Computed values

crystal & space group & case & functional & remark & result \\
\hline
chalcopyrite BeSnAs2 & - & substitutional Li impurity at the Be site (Li_Be) & DD-RSH-CAM & - & transition level above valence band (0/-1) 0.03 eV; transition level below conduction band (0/-1) 1.30 eV \\
hcp YH3 & P6_3cm & (10-10) face, terminated by H over YH, H and YH3, from the bulk band edges & HSE06 & - & ionization potential 3.1 eV \\
C9H9NNaO7PS & P-1 & - & HSE06 & - & computed layer band gap 2.91 eV \\
SbOF3 & P-1 & substitutional Si impurity at the Sb site (Si_Sb), crystallographic site 2i, (x, y, z) = (0.03, 0.03, 0.21) & HSE06 & - & transition level above valence band (0/-1) 1.51 eV; transition level below conduction band (0/-1) 3.38 eV \\
SrPb & Cmcm & (001) surface, ending in SrPb over SrPb & r²SCAN & - & outer atoms move out from slab middle (Sr) 0.15 Å; outer atoms move out from slab middle (Pb) 0.22 Å \\
α-ZnP2 & P4_32_12 & substitutional Ge impurity at the P site (Ge_P), 8b (0.18 0.7 0.44), allowed μi giving the lowest defect E_form & r2SCAN with HSE06 band edges & - & formation energy with Fermi level in mid gap 1.01 eV \\
Ca2ZnO3 & Cmc21 & F on O's site, site 4a at 0 0.37 0.05, in the growth that favours it most & r2SCAN with HSE06 band edges & - & formation energy with Fermi level in mid gap -0.13 eV \\
TlAlSiO4 & Pnma & substitutional Pb impurity at the Tl site (Pb_Tl), in the growth environment that most promotes this defect & r2SCAN with HSE06 band edges & further charges may be stable & formation energy with Fermi level in mid gap -0.39 eV \\
La3ZnGaSe7 & P6_3 & substitutional Al impurity at the Zn site (Al_Zn), in the growth environment that most promotes this defect & r2SCAN+rVV10 with HSE06 band edges & - & formation energy with Fermi level at valence band top (charge +1) -0.29 eV; formation energy with Fermi level at valence band top (charge 0) 0.92 eV; formation energy with Fermi level at valence band top (charge -1) 2.61 eV \\
cubic BaZrO3 & Pm-3m & substitutional Al impurity at the Zr site (Al_Zr) & HSE06 & - & transition level above valence band (+2/+1) 0.36 eV; transition level below conduction band (+2/+1) 4.33 eV; transition level above valence band (+1/-1) 0.95 eV; transition level below conduction band (+1/-1) 3.74 eV \\
Bi3PS3 & P21/m & (10-1) surface, ending in S over S and Bi, from the bulk band edges & r2SCAN+rVV10 & - & ionization potential 5.6 eV \\
Ca3Al2As4 & C2/c & substitutional C impurity at the As site (C_As), at (0.15, 0.09, 0.94), Wyckoff 8f, defect E_form minimized over allowed chemical potentials & r2SCAN with HSE06 band edges & - & formation energy with Fermi level at valence band top (charge 0) 2.39 eV; formation energy with Fermi level at valence band top (charge -1) 2.41 eV \\
cubic double perovskite Sr2MgWO6 & - & (100) face, terminated by Sr2O2 over MgWO4, from the bulk band edges & r²SCAN & - & ionization potential 4.9 eV \\
Sr2CoN2 & I4/mmm & (001) face, terminated by Sr over N, from the bulk band edges & HSE06 & - & ionization potential 2.9 eV \\
NbSbF10 & P-1 & (010) face, terminated by F over F and F, from the bulk band edges & HSE06 & - & ionization potential 12.1 eV \\
CaTiF6 & Fm-3m & (100) face, terminated by F over CaTiF4, from the bulk band edges & r²SCAN & - & ionization potential 9.9 eV \\